First-principles data

Formula	Symmetry	Theory	Result
orthorhombic Ca₂YGa₄	Immm, No. 71	r2SCAN	unscreened plasma frequency 3.16 eV; rms band velocity at the Fermi level 4.70 ×10⁵ m/s; product of electrical resistivity ρ and carrier mean free path λ 24.7 ×10⁻¹⁶ Ω m²; minimum unscreened plasma frequency 1.74 eV; plasma frequency along the direction where it is highest 4.09 eV; ρ × λ (best axis) 15.5 ×10⁻¹⁶ Ω m²
monoclinic TlPb₂LaSe₄	P2/m, No. 10	r²SCAN+rVV10	VB1–VB2 splitting 1.38 eV
monoclinic C₆H₈CdClO₃P	C2/c, No. 15	r²SCAN+rVV10	me*[010] 1.5 m0; me* at 17° from c 1.8 m0; electron mass in a direction 17° away from the perpendicular to the b–c plane 3.9 m0
V3FeN	Cmcm	r2SCAN	bulk resistivity times mean free path along the axis where the product is largest 21.7 ×10⁻¹⁶ Ω m²
LiCu2PSe4	I-42m	HSE06	calculated min. direct gap 1.92 eV; calculated band gap including spin-orbit coupling 1.85 eV
trigonal ZnMnCl₆	P3̄1m, No. 162	r²SCAN+U+rVV10	abs(CQ) for Mn 3.41 MHz; highest Mn NQR frequency 1.02 MHz; EFG Vzz (Cl) 17.8 ×10²¹ V/m²; asymmetry parameter of the electric field gradient at Cl 0.76; abs(CQ) for Cl 35.1 MHz; highest Cl NQR frequency 19.2 MHz
CaCo(PO4)2	C2/m	HSE06	calculated band gap 0.00 eV
rhombohedral NiIn₂TiO₆	R3, No. 146	r²SCAN+U	E_f -2.16 eV per atom
Zr3MnIr2	P4/mmm	r2SCAN	EFG Vzz (Mn) 1.61 ×10²¹ V/m²; asymmetry parameter of the electric field gradient at Mn 0.00; abs(CQ) for Mn 12.8 MHz; highest Mn NQR frequency 3.84 MHz
Zr4CSb2P	P-3m1	r2SCAN	bulk resistivity times mean free path along the axis where the product is largest 21.5 ×10⁻¹⁶ Ω m²
trigonal AcRhPuO₆	P312, No. 149	r²SCAN shifted to the HSE06 gap	calculated absorption onset relative to the band gap 0.14 eV; threshold energy for direct absorption of 10 per micrometer 1.96 eV; direct-transition absorption coefficient α(589 nm) 11 per μm; maximum theoretical PV efficiency for a 0.5-micrometer-thick absorber (direct absorption only) 22.4 %
Cs2Ge3I8	C2/m	r²SCAN+rVV10	average Cs Bader charge 0.83 e; average Ge Bader charge 0.78 e; average I Bader charge -0.50 e
tetragonal Ba₂NiPt₃Sb₄	P4̄m2, No. 115	r2SCAN	average QTAIM atomic volume of Ba 25.2 Å3; average QTAIM atomic volume of Ni 16.8 Å3; average QTAIM atomic volume of Pt 25.4 Å3; average QTAIM atomic volume of Sb 23.9 Å3
Sr2AgSi2	C2/m	r2SCAN	elastic constant C11 70.8 GPa; elastic constant C12 37.0 GPa; elastic constant C13 19.2 GPa; elastic constant C22 88.4 GPa; elastic constant C23 37.0 GPa; elastic constant C33 86.7 GPa
LiLa2ReO6	P21/c	r2SCAN	elastic constant C11 198 GPa; elastic constant C12 89.0 GPa; elastic constant C13 79.3 GPa; elastic constant C22 117 GPa; elastic constant C23 72.1 GPa; elastic constant C33 198 GPa
trigonal RhCu₂	P3̄m1, No. 164	r2SCAN	EFG Vzz (Rh) -3.71 ×10²¹ V/m²; asymmetry parameter of the electric field gradient at Rh 0.00; EFG Vzz (Cu) -0.92 ×10²¹ V/m²; asymmetry parameter of the electric field gradient at Cu 0.00; abs(CQ) for Cu 4.88 MHz; highest Cu NQR frequency 2.44 MHz